transition-state theory on r2SCAN+rVV10 (no better than guessing on published processes) gives the initial uptake of Hf(NO3)4 after the inhibitor aniline (100 Pa; a full layer wherever it stays) on clean copper (111) versus OH-terminated amorphous SiO2 (4.1 OH/nm²) (gas-phase precursor at a pressure of 10 Pa) (remark: this method missed its lab check on sticking probabilities; first steps on ideal surfaces, not a film's selectivity; one patch of a glass that a learned potential made; the slab has a lower form; this approach missed its lab check on selectivity; uptake on Cu(111) is rough) a log10 of the Cu(111)/SiO2 uptake rate ratio at 350 °C of 3.2.